DFT results

Calculations on cubic SSe3Zn4 (space group P-43m) with DFT-r2SCAN yield an energy offset between the first and second valence bands of 0.00 eV.
With r2SCAN+rVV10, we obtain for monoclinic Cl8Ga3Rb (space group C2/m) an energy offset between the first and second valence bands of 0.65 eV.
Calculations on orthorhombic Se4TeTi (space group Imma) with r2SCAN+rVV10 yield an energy offset between the first and second valence bands of 0.44 eV.
With DFT-r2SCAN, we obtain for YAlS3 (space group R-3) an energy offset between the first and second valence bands of 0.11 eV.
With DFT-r2SCAN, we obtain for orthorhombic FSeY (space group Cmcm) an energy offset between the first and second valence bands of 0.28 eV.
Calculations on Fr2ZnS2 (space group Ibam) with r2SCAN+rVV10 yield an energy offset between the first and second valence bands of 0.01 eV.
With r2SCAN+rVV10, we obtain for monoclinic C6H4O2NI (space group P2_1) an energy offset between the first and second valence bands of 0.00 eV.
Calculations on orthorhombic Cl7Nb3 (space group Cmce) with DFT-r2SCAN yield an energy offset between the first and second valence bands of 0.00 eV.
With r2SCAN+rVV10, we obtain for triclinic Br4H2Pt (space group P-1) an energy offset between the first and second valence bands of 0.20 eV.
Calculations on NH4PbI3 (space group Pnma) with r2SCAN+rVV10 yield an energy offset between the first and second valence bands of 0.00 eV.
With r2SCAN+rVV10, we obtain for LiBaHoTe3 (space group Cmcm) an energy offset between the first and second valence bands of 0.01 eV.
Calculations on rhombohedral Ba3LaNb3O12 (space group R3m) with DFT-r2SCAN yield an energy offset between the first and second valence bands of 0.00 eV.
Calculations on orthorhombic AsK2P2 (space group Fmmm) with r2SCAN+rVV10 yield an energy offset between the first and second valence bands of 0.91 eV.
Calculations on zircon-type BO4Ta with DFT-r2SCAN yield an energy offset between the first and second valence bands of 0.40 eV.
Calculations on rhombohedral In2MgS4 (space group R-3m) with r2SCAN+rVV10 yield an energy offset between the first and second valence bands of 0.00 eV.
Calculations on trigonal Na2O3S (space group P-3) with DFT-r2SCAN yield an energy offset between the first and second valence bands of 0.52 eV.